First-principles data

## gaseous NbCl5(py)⁺, doublet, cation of: pentachloro(pyridine)niobium
ωB97X-D3(BJ) results
highest chlorine atomic spin population (Hirshfeld): 0.50
Hirshfeld spin population of the py ligand: 0.00